Calculated properties

SiGeC2 (P-4m2), (100) surface, 11.0 Å film, hydrogen-capped; DFT-PBEsol; surface energy referenced to the bulk and molecular H2: -0.205 J/m2
α-Sn, (110) facet, 11.8 Å film, hydrogen-capped; DFT-PBE (remark: doubtful: it includes the strain energy of another functional's geometry); surface energy referenced to the bulk and molecular H2: 0.480 J/m2
SiGe (C2/c), (001) facet, 7.2 Å film, hydrogen-capped; PET-OMAD-S (machine-learned potential); surface energy referenced to the bulk and molecular H2: 0.243 J/m2
SnSi3 (Fmm2), (010) surface, 4.8 Å film, hydrogen-capped; rSCAN (remark: doubtful: it includes the strain energy of another functional's geometry); surface energy referenced to the bulk and molecular H2: 0.270 J/m2
diamond-cubic Ge (Fd-3m), (111) surface, 19.7 Å film, hydrogen-capped; DFT-PBEsol; surface energy referenced to the bulk and molecular H2: 0.292 J/m2
Ge2Si (C2/m), (100) facet, 5.9 Å film, hydrogen-capped; DFT-PBE (remark: doubtful: it includes the strain energy of another functional's geometry); surface energy referenced to the bulk and molecular H2: 0.257 J/m2
GeSi4 (C2/m), (100) facet, 5.6 Å film, hydrogen-capped; DFT-PBE; surface energy referenced to the bulk and molecular H2: 0.251 J/m2
4H-SiC, (10-10) facet, 8.0 Å film, hydrogen-capped; DFT-PBEsol; surface energy referenced to the bulk and molecular H2: -0.006 J/m2
Ge3Si (P63mc), (10-10) facet, 6.9 Å film, hydrogen-capped; PET-OMAD-S (machine-learned potential); surface energy referenced to the bulk and molecular H2: 0.238 J/m2
Sn2GeSi (R3m), (11-20) facet, 4.3 Å film, hydrogen-capped; DFT-PBEsol; surface energy referenced to the bulk and molecular H2: 0.351 J/m2
SnGe (P63mc), (10-10) surface, 7.5 Å film, hydrogen-capped; DFT-r2SCAN; surface energy referenced to the bulk and molecular H2: 0.372 J/m2
Sn2SiGe3 (Cm), (010) facet, 4.2 Å film, hydrogen-capped; PBE+D3(BJ) (remark: doubtful: it includes the strain energy of another functional's geometry); surface energy referenced to the bulk and molecular H2: 0.475 J/m2